Calculated properties

Formula & Symmetry & Case & Functional & Remark & Result \\
\hline
a shorted capacitor of wurtzite Al0.67Sc0.33N (0001) between Pd(001) electrodes & - & 8 cation planes thick, ordered alloy with zigzag chains of the rarer cation, fcc Pd strained to fit the film, abrupt single-domain model & TASK on r2SCAN+rVV10 geometries & not checked against measurements; the electrode is strained by up to 6.7%; an electrode reconstructed & electric field across the film thickness (negative when opposing the polarisation) -3.6 MV/cm \\
hexagonal Ti$_{2}$AlC & No. 194 & MAX phase, relaxed shear along [2$\bar{1}$$\bar{1}$0] on (0001) & r2SCAN & this method missed its lab check & theoretical shear strength at the first true-stress peak 11.3 GPa; ratio of ideal shear strength to shear modulus 0.095 \\
Pca2₁ ZrO$_{2}$ with 6.25% Er on cation sites, compensated by vacancies on 1.56% of O sites & - & (111) film, +2% biaxial strain, Zr$_{30}$Er$_{2}$O$_{63}$ SQS cell, homogeneous polarization switching with polar and spacer layers interchanged & HSE06 on r2SCAN+rVV10 geometries & not checked against measurements & polarisation switching barrier 14.3 meV per formula unit \\
A-lanthana & - & Y–Y defect pair (Y$_{\mathrm{La}}$–Y$_{\mathrm{La}}$), charge -1, spin 1/2, about C1 symmetry, nucleus: La with 7 O at 2.35 to 2.89 Å, with the most spin & r2SCAN on HSE06 geometries & the defect's images may have set the spin's place & spin-up minus spin-down electron count in the atom's Voronoi cell 0.101 electrons \\